Computed values

Compound, Symmetry, System, Method, Remark, Result, measured
rhombohedral ordered In0.4Al0.6As, R3m, biaxially strained by -4.5% in the (0001) plane, PET-OMat-S+D3(BJ) (machine-learned potential), -, "energy relative to the unstrained cell 44.99 meV/atom; mean in-plane stress, positive in tension -6.715 GPa", -
LiV3O2F6, P21/c, -, PBE+U, -, lattice constant a 5.595 Å; lattice constant b 4.690 Å; lattice constant c 10.50 Å; β of the conventional cell 96.90 °, -
hexagonal O3ScY, P6_3/mmc, -, PBEsol, -, shear modulus (Hill average) 72.81 GPa; Young's modulus (Hill average) 190.2 GPa; energy relative to the R-3 structure -22.44 meV/atom; Poisson's ratio (Hill average) 0.306; longitudinal speed of sound in a polycrystal 7.570 km/s, -
T2-B2Mo5Si, -, pressure: 5 GPa, WC, -, density of states within about 0.4 eV of the Fermi level 0.602 states/eV per atom, -
ScSn2TaO6, Amm2, -, TPSS, -, electron effective mass 0.36 m_e, -
hexagonal Ca4MnS5, P-6m2, -, SevenNet-l3i5 (machine-learned potential), -, lowest optical phonon at the zone centre (negative if imaginary) 34.78 cm⁻¹, -
rutile F2Fe, -, -, r2SCAN, -, formation energy -2.37 eV/atom, formation enthalpy = -711.6 kJ/mol (298 K)
trigonal SSeV, P3m1, -, r2SCAN+rVV10, doubtful, density of states within about 0.2 eV of the Fermi level 0.379 states/eV per atom; largest spin moment on one atom 1.086 μB, -
tetragonal KLaO6Zr2, I-42m, biaxially strained by +4.5% in the (100) plane, RPBE, -, theoretical band gap 3.54 eV, -
Ti2MnFe, P4/mmm, -, PBEsol, -, volume 12.6 Å³/atom, -
tetragonal CdI6PbRb2, P4/mmm, -, AM05, -, formation energy -1.09 eV/atom, -
AlGa3P3As, Cm, -, HSE06+D4, -, theoretical band gap 2.12 eV, -
orthorhombic O5Ta2, Pmm2, biaxially strained by +3% in the (001) plane, PBEsol, -, longest distance from Ta to its first shell of neighbours 2.558 Å; strain normal to the (001) plane -1.636 %, -
monoclinic ordered ZrS1.25Se0.75, Cm, -, PBEsol, -, density 4.473 g/cm³; mean distance to the nearest neighbour 2.579 Å; lattice constant a 12.71 Å; lattice constant b 7.355 Å; lattice constant c 7.396 Å; β of the conventional cell 125.0 °, -
trigonal ordered Al1.5Ga1.5N2As, P3m1, -, PET-MAD-S 1.6 (machine-learned potential), -, shear modulus (Hill average) 58.65 GPa; Young's modulus (Hill average) 152.7 GPa; elastic constant C11 192.1 GPa; elastic constant C12 83.23 GPa; elastic constant C13 90.01 GPa; elastic constant C33 256.1 GPa, -
monoclinic As2Br2GaTa, Pm, pressure: 0.5 GPa, PBE+D3(BJ), -, longest distance from Ta to its first shell of neighbours 2.942 Å; change in volume -1.473 %, -
orthorhombic LaLiP2Pb, Pmmm, biaxially strained by -2.25% in the (001) plane, PBE+D3(BJ), -, density of states within about 0.2 eV of the Fermi level 0.288 states/eV per atom, -
SnZnSe2, I4/mcm, -, PET-OMAD-S (machine-learned potential), doubtful, volume 20.7 Å³/atom, -
Ta3NbN4O4, Cm, +2% biaxial strain in the (001) plane, r2SCAN, -, volume 13.9 Å³/atom, -
B2 RuTi, -, biaxially strained by +2.4% in the (111) plane, MACE-MPA-0 (machine-learned potential), without LO-TO splitting, highest zone-center phonon 215 cm-1, -
zinc-blende SZn, -, biaxially strained by +0.5% in the (001) plane, HSE06@PBE, -, theoretical band gap 3.36 eV, "unstrained SZn (β, F-43m): band gap = 3.6 eV (0 K)"
tetragonal ordered Ge0.1Si0.9, I-4m2, -, MACE-MPA-0 (machine-learned potential), -, volume 20.7 Å³/atom, -
zinc-blende Si0.5Ge0.5, -, -, PBE, -, volume 21.9 Å³/atom, -
tetragonal MgTe3, P-42_1m, -, PET-OMat-S (machine-learned potential), -, volume 35.5 Å³/atom, -
GeSnSTe, P4/mmm, -, vdW-DF-C09, -, formation energy -0.28 eV/atom, -
tetragonal Ge2IPZr2, P4mm, -, PET-MAD-S 1.6 (machine-learned potential), -, lowest optical phonon at the zone centre (negative if imaginary) 77.23 cm⁻¹, -
orthorhombic O9Pb3Ti2Zr, Cmm2, -, PBE, -, formation energy -2.36 eV/atom, -
monoclinic Hf5Nb3, Pm, pressure: 15 GPa, LDA, -, density of states within about 0.2 eV of the Fermi level 1.057 states/eV per atom, -
B2 RuSc, -, -, LDA, -, density of states within about 0.2 eV of the Fermi level 0.887 states/eV per atom; mean Fermi velocity 5.324 10⁵ m/s, -
rhombohedral MoS2, -, biaxially strained by -1% in the (0001) plane, non-SCC DFTB+LJ (tight binding), -, theoretical band gap 2.08 eV, -
PdTe2, P-3m1, -, LDA, -, density of states within about 0.2 eV of the Fermi level 0.481 states/eV per atom; mean Fermi velocity 6.857 10⁵ m/s, -
simple cubic Ge, -, -, AM05+SOC, -, density of states within about 0.2 eV of the Fermi level 0.464 states/eV per atom; mean Fermi velocity 14.14 10⁵ m/s, -